monoclinic Ga₇P₆As (Cm, #8), antimony substituting for phosphorus (site 1 of 6), substitution level 1/12 by PET-OMat-S+D3(BJ) (machine-learned potential) -> substitution energy E_sub 1.00 eV
trigonal Zr₂TiCN₂ (P3m1, #156), tin substituting for zirconium (next to 3 C and 3 N), substitution level 1/8 by PBEsol+DMFT -> highest long-lived on-site d-electron moment in the paramagnetic (PM) phase 0.095 μB, max. instantaneous d moment 1.451 μB
tetragonal Zr₂Pd₉Al (P4/mmm, #123) by r2SCAN+SOC -> density of states N(E) averaged over approximately EF ± 0.4 eV 0.304 states/eV per atom
tetragonal AgTlI₂ (100) (I4/mcm, #140), 8.2 Å thick film by r2SCAN+SOC -> calculated band gap 1.74 eV
LaRuSi2 (P21/m) by r2SCAN meta-GGA -> a-axis length 4.549 Å, lattice parameter b 4.109 Å, lattice parameter c 8.386 Å
trigonal Cd₃Zn₃SeTe₅ (P3m1, #156), neutral tellurium on the zinc site (next to 1 Se and 3 Te), 36-atom supercell, referenced to the pure elements by DFT-LDA (remark: doubtful: it includes the strain energy of another functional's geometry) -> formation energy 1.95 eV
monoclinic PtPd₈Zn₂ (100) (C2/m, #12), 20.1 Å thick film by DFT (PBEsol) -> density of states N(E) averaged over approximately EF ± 0.2 eV 1.163 states/eV per atom
monoclinic IrAsTe (P2₁/c, #14) by TM -> calculated lowest direct bandgap 0.723 eV
CoNi2, (001) film, about 12 Å thick ({111} on the underlying cubic axes) by r2SCAN meta-GGA -> net magnetic moment μ 1.12 Bohr magnetons per atom
tetragonal Ni₄S (P4̄2₁c, #114) by PET-OMat-S (machine-learned potential) -> B0 170 GPa
scheelite-type HfGeO₄, copper substituting for germanium, substitution level 1/4 by HSE06 hybrid DFT -> calculated largest spacing between adjacent energy levels near the Fermi level 4.071 eV, calculated energy gap between occupied and unoccupied states 1.639 eV, net magnetic moment of the simulation cell (spin only) 1 μB, largest local spin magnetic moment μ_spin 0.366 μB
rhombohedral Nb₄Rh (112̄0) (R3̄m, #166), 9.1 Å thick film by HSE06 hybrid DFT (remark: doubtful: it includes the strain energy of another functional's geometry) -> surface formation energy 2.40 J m-2
akimotoite (MgSiO₃), zirconium substituting for magnesium, substitution level 1/8 by DD-r2SCANH -> calculated largest spacing between adjacent energy levels near the Fermi level 6.160 eV, calculated energy gap between occupied and unoccupied states 3.389 eV, net magnetic moment of the simulation cell (spin only) 2 μB, largest local spin magnetic moment μ_spin 1.394 μB [measured: undoped MgSiO3 (enstatite, Pbca): band gap 8.8 eV (300 K, normal-incidence specular reflectance)]
hexagonal Nb₃AsSe₃ (P6₃/m, #176), tin substituting for arsenic, substitution level 1/4 by DFT (PBEsol) -> substitution energy E_sub 1.99 eV
TiNb3NiCu3 (Pmm2) by SevenNet-0 (machine-learned potential) (remark: doubtful: it relaxed to a cell whose proportions differ from the given one's by over 8%) -> ΔHf -0.06 eV/atom
pyrite-type GeN₂ (001), 9.4 Å thick film by DFT (PBEsol) -> surface formation energy 1.82 J m-2